Simulation summary

At the DFT (r2SCAN) level, thortveitite-type Sc₂Ge₂O₇ in C2/m, #12 shows a V/N of 12.5 A^3/atom.